Calculated properties

formula & symmetry & case & lab value & functional & result \\
\hline
ordered PtGe0.25Si0.75 & Pm, No. 6 & -1.2% biaxial strain in the (100) plane & - & GGA-PBE & a 5.788 Å; b lattice parameter 3.615 Å; lattice constant c 5.960 Å; crystal density 12.48 g/cm^3; mean nearest-neighbour distance 2.446 Å; shortest Pt–neighbor distance in the first coordination shell 2.426 Å \\
Y5Si3C & P63/mcm, No. 193 & - & - & GGA-PBE & a 8.463 Å; lattice constant c 6.414 Å; crystal density 4.514 g/cm^3; mean nearest-neighbour distance 2.774 Å; shortest Si–neighbor distance in the first coordination shell 3.005 Å; maximum distance from Si to its first-shell neighbors 3.110 Å \\
ordered PbS0.5Se0.5 & R-3m, No. 166 & -1% uniaxial strain along [1-100] & - & GGA-PBE & a 4.292 Å; lattice constant c 21.26 Å; crystal density 7.673 g/cm^3; mean nearest-neighbour distance 3.027 Å; shortest Pb–neighbor distance in the first coordination shell 3.006 Å; maximum distance from Pb to its first-shell neighbors 3.093 Å \\
ordered Sn0.2Si0.3Ge0.5 & I-4m2, No. 119 & +1.2% biaxial strain in the (001) plane & - & GGA-PBEsol & a 4.119 Å; lattice constant c 28.56 Å; crystal density 4.693 g/cm^3; mean nearest-neighbour distance 2.475 Å; shortest Si–neighbor distance in the first coordination shell 2.441 Å; maximum distance from Si to its first-shell neighbors 2.450 Å \\
MnGeO3 ilmenite & - & at 5 GPa & MnGeO3 (ilmenite, R-3): a = 5.015 Å (high-pressure phase); MnGeO3 (orthopyroxene (enstatite type), Pbca) at ambient pressure: density 4.777 g/cm³ (X-ray lattice constants) & r²SCAN & a 4.983 Å; lattice constant c 14.19 Å; crystal density 5.730 g/cm^3; mean nearest-neighbour distance 1.905 Å; shortest Mn–neighbor distance in the first coordination shell 2.066 Å; maximum distance from Mn to its first-shell neighbors 2.293 Å \\
ordered Al0.75Ga0.25As & P-43m, No. 215 & -1.5% biaxial strain in the (111) plane & - & GGA-PBEsol & a 5.636 Å; crystal density 4.179 g/cm^3; mean nearest-neighbour distance 2.436 Å; shortest Ga–neighbor distance in the first coordination shell 2.437 Å; maximum distance from Ga to its first-shell neighbors 2.456 Å; strain along the (111) plane normal 0.806 % \\
VPtTe4 (vanadium platinum telluride) & P2/m, No. 10 & at 6 GPa & - & GGA-PBEsol & a 5.429 Å; b lattice parameter 3.731 Å; lattice constant c 6.713 Å; crystal density 9.239 g/cm^3; mean nearest-neighbour distance 2.644 Å; shortest Pt–neighbor distance in the first coordination shell 2.637 Å \\
HfTaC2 (hafnium tantalum carbide) & Pm, No. 6 & - & Ta0.5Hf0.5C (alloy, rock salt, Fm-3m): density 13.6 g/cm³ (X-ray diffraction) & r²SCAN & a 5.563 Å; b lattice parameter 3.213 Å; lattice constant c 7.872 Å; crystal density 13.58 g/cm^3; mean nearest-neighbour distance 2.256 Å; conventional-cell β 90.09 ° \\